Calculated properties

formula  case  theory  remark  core-level Ru 3d5/2 binding-energy shift (relative to the substrate's own line) [eV]
clean RuAl(110)  surface Ru atom (bonded to 6 Al and 4 Ru, and to C of the adsorbate; 0.1 Å above the adsorbate-free surface's top heavy atom) beside intact adsorbed CO, surface coverage 1.00 nm⁻²  PBEsol ΔSCF on r2SCAN+rVV10 geometries  its lab check passed, but had no case like this  0.52